First-principles data

1. PdPtTe2 in P-3m1: DFT-PBEsol average DOS within approximately ±0.2 eV of the Fermi level 0.509 states/eV per atom
2. vacancy-ordered double perovskite Rb2SnBr6 in Fm-3m: HSE06@PBE calculated smallest direct gap 2.308 eV